Calculated properties

Crystal	Space group	System	Theory	Result
TiNb3Si2	Fmm2	-	DFT (PBEsol)	DOS near EF (about ±0.4 eV) 0.694 states/eV per atom; alloy formation enthalpy from the I4/mcm parent compounds Ti2Si and Nb2Si -14.50 meV per atom
CsLiMgS2	C2/m	P substituting for S (5-fold site), 1 in 12	HSE06+SOC	calculated largest energy gap near the Fermi level 1.754 eV; calculated energy gap between occupied and unoccupied states 1.707 eV; total spin moment ms of the cell 1 μB; largest local magnetic moment (spin contribution) 0.339 μB; largest single-atom μ_orb (magnitude) 0.005 μB
Si3Sn	Imm2	(010) surface plane, 13.2 Å film, hydrogen-capped	r2SCAN meta-GGA	calculated band-gap energy 0.5 eV
Au8CuSn2	C2/m	-	HSE06 hybrid DFT	calculated band-gap energy 0.0 eV